Calculated properties

We ran GFN1-xTB (tight binding) on B10N8AsP (C222) and found that its volume is 7.1 Å³ per atom.